DFT results

Compound & Space group & Functional & Result \\
\hline
Ca4MgPt intermetallic & F-43m & r2SCAN meta-GGA & optical reflectivity R at 450 nm 55 %; optical reflectivity R at 550 nm 67 %; optical reflectivity R at 633 nm 70 %; optical reflectivity R at 650 nm 71 % \\
Sc2Rh5Sb & Pbam & r2SCAN meta-GGA & ΔEf -0.9 eV/atom \\
La2Zn5Al3 intermetallic & Ibam & r2SCAN meta-GGA & orbital-resolved DOS at EF for La 5d (eV⁻¹ per La atom) 0.70; orbital-resolved DOS at EF for La 4f (eV⁻¹ per La atom) 0.071; orbital-resolved DOS at EF for Zn 3d (eV⁻¹ per Zn atom) 0.010; orbital-resolved DOS at EF for Al 3p (eV⁻¹ per Al atom) 0.29 \\
natrochalcite NaCu2H3S2O10 & - & HSE06 hybrid DFT & size of the largest magnetic moment inside any copper atomic sphere 0.78 Bohr magnetons \\
TiV5Pd2 intermetallic & P-4m2 & r2SCAN meta-GGA & ħω_p 2.38 eV; rms band velocity at the Fermi level 1.76 ×10⁵ m/s; bulk resistivity × electron mean free path 16.8 ×10⁻¹⁶ Ω m²; smallest intraband plasma frequency 2.20 eV; ωp,max 2.71 eV; ρλ product along the best axis 13.3 ×10⁻¹⁶ Ω m² \\
PaPuS3 & Pnma & r2SCAN meta-GGA & per-atom electron population of the occupied S(3p) states 4.4; occupied S 3p band centre relative to EF -4.20 eV \\
Na4PbF6 (sodium lead fluoride) & Cmcm & r2SCAN meta-GGA & hole effective mass along the a axis 7.9 m₀ \\
Zr2InSb3 (zirconium indium antimonide) & P-4m2 & r2SCAN meta-GGA & occupied Sb 5s band centre relative to EF -9.37 eV; per-atom electron population of the occupied Sb(5p) states 3.5; occupied Sb 5p band centre relative to EF -2.77 eV \\
C24H26N6O4 & P-1 & r2SCAN meta-GGA & band gap Eg neglecting spin-orbit coupling (r2SCAN) 3.26 eV \\
Mg2Pt3Ga2 intermetallic & R-3m & r2SCAN meta-GGA & computed band-gap energy (incl. SOC) 0.00 eV \\
HfRhPtGa intermetallic & I-4m2 & r2SCAN meta-GGA & worst-axis resistivity scaling figure of merit ρ0 × λ 67.5 ×10⁻¹⁶ Ω m² \\
LiHgCl3 (lithium mercury chloride) & Cmc2_1 & r2SCAN+rVV10 shifted to the HSE06 gap & static refractive index n(0) 1.89; electronic part of the relative permittivity (εel) 3.55; 589 nm refractive index 1.94; static electronic birefringence 0.028; birefringence at 589 nm 0.028; Vd 22 \\
TaCo6Al5 intermetallic & Cmmm & r2SCAN meta-GGA & modulus of rigidity (G) 118 GPa; E-modulus 292 GPa; Poisson's ratio 0.24; mass per unit volume 7.72 g/cm^3; bulk modulus under hydrostatic loading 183 GPa; A^U 0.26 \\
Na4AgAt5 & R-3m & r2SCAN + SOC & spin splitting of the valence band 0.00 meV; k-linear spin-splitting coefficient of the valence band 0.00 eV Å; energy separation of the spin-split conduction bands 0.00 meV; conduction-band spin-splitting coefficient α 0.00 eV Å \\
BaAs2Te2Se6 & P-1 & r2SCAN+rVV10 & energy above the convex hull 110 meV atom⁻¹; cohesive energy of the solid 3.12 eV/atom; mass per unit volume 5.06 g/cm^3; formation enthalpy with spin-orbit coupling -0.425 eV/atom \\
RbTlZnBr4 (rubidium thallium zinc bromide) & P2_1/m & HSE06 hybrid DFT & computed energy gap 4.8 eV \\
Ba2IrNSe & P4/mmm & r2SCAN+rVV10 & visible transmittance T_vis at a film thickness of 10 nm 67 %; width of the hyperbolic frequency range 2.10 eV; average interband ε₂ between 800 and 2500 nm 0.74 \\
C11H10N2O5 & P-1 & r2SCAN+rVV10 & elastic tensor component C45 2.5 GPa; elastic tensor component C46 0.8 GPa; elastic tensor component C56 3.3 GPa \\
C12H9NO3S2 & P-1 & r2SCAN+rVV10 & V/N 10 Å³/atom \\
BaSrMnS3 (barium strontium manganese sulfide) & Pnma & r2SCAN+rVV10 & net spin moment 0.0 μB/atom \\
Sc2CrZrS6 (scandium chromium zirconium sulfide) & R3 & r2SCAN meta-GGA & N(EF) 0.30 per eV per atom \\
KCuHgS2 & P2/c & r2SCAN+rVV10 & effective mass of electrons at an angle of 4° to the crystallographic a axis 0.37 m₀; electron m* at 4° relative to the a–b plane normal 0.47 m₀; b-axis electron effective mass 1.1 m₀ \\
YNbN2 (yttrium niobium nitride) & P6_3/mmc & r2SCAN meta-GGA & modulus of rigidity (G) 167 GPa; E-modulus 409 GPa; Poisson's ratio 0.22; mass per unit volume 7.16 g/cm^3; bulk modulus under hydrostatic loading 246 GPa; A^U 0.03 \\
Fr2NaUCl6 (francium sodium uranium chloride) & Fm-3m & r2SCAN+U & energy above the convex hull 0.0 meV atom⁻¹; mass per unit volume 4.55 g/cm^3 \\